Simulation summary

Calculations on the gas-phase dissociative ionization e⁻ + Rh(MeCp)(C2H4)2 → Rh(MeCp)(C2H4)⁺ + C2H4 + 2 e⁻ with B2GP-PLYP-D3(BJ)//ωB97X-D3(BJ) (remark: not checked against measurements) yield a thermochemical onset at 0 K of 8.41 eV. With ωB97M-V//ωB97X-D3(BJ), we obtain for the gas-phase electron-impact dissociative ionization e + TaF<sub>3</sub>Cl<sub>2</sub> → TaF<sub>2</sub>Cl<sub>2</sub>⁺ + F + 2e (remark: not checked against measurements) a thermochemical onset at 0 K of 13.10 eV. With ωB97M-V//ωB97X-D3(BJ), we obtain for the ionizing electron–InCl<sub>2</sub>(OH) collision in the gas phase that yields the InCl<sub>2</sub> cation, a neutral OH fragment and 2 free electrons (remark: not checked against measurements) a thermochemical onset at 0 K of 11.57 eV. With r2SCAN-D4//ωB97X-D3(BJ), we obtain for the gas-phase dissociative ionization e⁻ + ZrCl(OH)3 → Zr(OH)3 + Cl⁺ + 2 e⁻ (remark: not checked against measurements) a thermochemical onset at 0 K of 18.17 eV. Calculations on the gas-phase electron-impact dissociative ionization SnH<sub>3</sub>(NCO) + e⁻ → NCO⁺ + SnH<sub>3</sub> + 2e⁻ with ωB97M-V//ωB97X-D3(BJ) (remark: not checked against measurements) yield a thermochemical onset at 0 K of 15.53 eV. Calculations on the gas-phase dissociative electron attachment e⁻ + IrOBr → IrBr + O⁻ with B2GP-PLYP-D3(BJ)//ωB97X-D3(BJ) (remark: not checked against measurements) yield a thermochemical onset at 0 K of 4.10 eV. With ωB97M-V//ωB97X-D3(BJ), we obtain for the gas-phase dissociative electron attachment e⁻ + GaMe2(OMe) → GaMe(OMe) + CH3⁻ (remark: not checked against measurements) a thermochemical onset at 0 K of 3.14 eV. With PBE0-D3(BJ)//ωB97X-D3(BJ), we obtain for the ionizing collision of an electron with a free CrOF molecule producing CrO + F⁺ + 2e (remark: not checked against measurements) a thermochemical onset at 0 K of 22.86 eV. Calculations on the gas-phase dissociative ionization e⁻ + ZnFCl → ZnCl⁺ + F + 2 e⁻ with ωB97M-V//ωB97X-D3(BJ) (remark: not checked against measurements) yield a thermochemical onset at 0 K of 14.03 eV. With CCSD(T)//ωB97X-D3(BJ), we obtain for the gas-phase dissociative electron attachment e⁻ + GeOBr → GeBr⁻ + O (remark: not checked against measurements) a thermochemical onset at 0 K of 2.72 eV. With ωB97M-V//ωB97X-D3(BJ), we obtain for e + PbF → Pb+ + F- + e (ion-pair production, gas phase) (remark: not checked against measurements) a thermochemical onset at 0 K of 7.72 eV. With PBE0-D3(BJ)//ωB97X-D3(BJ), we obtain for the gas-phase dissociative ionization e⁻ + Mo(vinyl)F5 → Mo(vinyl)F4⁺ + F + 2 e⁻ (remark: not checked against measurements) a thermochemical onset at 0 K of 12.11 eV. Calculations on the gas-phase dissociative ionization e⁻ + ZnCl(dmae) → ZnCl + dmae⁺ (rearranged) + 2 e⁻ (dmae: 2-dimethylaminoethoxo) with PBE0-D3(BJ)//ωB97X-D3(BJ) (remark: not checked against measurements) yield a thermochemical onset at 0 K of 9.02 eV. Calculations on the reaction Mg(SiH<sub>3</sub>)Cl(g) + e⁻ → MgCl⁻(g) + SiH<sub>3</sub>(g) with r2SCAN-D4//ωB97X-D3(BJ) (remark: not checked against measurements) yield a thermochemical onset at 0 K of 0.94 eV. With ωB97M-V//ωB97X-D3(BJ), we obtain for the gas-phase ion-pair formation e⁻ + WF6(SMe2) → WF5(SMe2)⁺ + F⁻ + e⁻ (remark: not checked against measurements) a thermochemical onset at 0 K of 8.50 eV. Calculations on the gas-phase dissociative ionization e⁻ + GeMeI2 → GeMeI⁺ + I + 2 e⁻ with r2SCAN-D4//ωB97X-D3(BJ) (remark: not checked against measurements) yield a thermochemical onset at 0 K of 9.96 eV.